First-principles data

Calculations on AlPd6Ti (P4/mmm) with DFT (r2SCAN) yield a minimum Pd–Al interatomic distance of 2.74 Å, a shortest Pd–Pd distance of 2.74 Å and a minimum Ti–Pd interatomic distance of 2.74 Å.
With DFT (r2SCAN), we obtain for RhFr3F7 (P4/mbm) a minimum Rh–F interatomic distance of 1.90 Å and a minimum Fr–F interatomic distance of 3.04 Å.